First-principles data

Within r2SCAN meta-GGA, SrYAg (space group I4mm) is found to have a resistivity–mean free path product along the worst axis of 41.3 ×10⁻¹⁶ Ω m².
The 193Ir Mössbauer spectrum of Ir2InAl (space group P4/mmm) was studied in r2SCAN meta-GGA, where its QS(Ir) equals 1.64 mm/s, its EFG tensor eigenvalue Vzz for Ir equals 10.6 ×10²¹ V/m² and its Ir-site field-gradient asymmetry parameter equals 0.00.
Within r2SCAN meta-GGA, Zr2Mn3Al (space group C2/m) is found to have a C46 of 5.5 GPa.
Ca(HSeO3)2·H2O (space group P-1) was studied in r2SCAN meta-GGA, where its polaronic electron mass equals 5.6 mₑ.